First-principles data

Crystal; System; Functional; Remark; Log10 of the reaction probability per collision (250 °C)
bare TiN(100) slab; "reaction [C4H3S]* + Mo(CO)6 → [C4H3S]Mo(CO)5* + CO at a full inhibitor layer of thiophene (bound by thiophene → C4H3S* + ½ H2; 3.9 per nm²), 1.78 nm² surface unit cell, gas-phase pressure of 10 Pa"; transition-state theory on optB88-vdW//r2SCAN+rVV10; "not checked against measurements; with estimated vibrations"; -11.2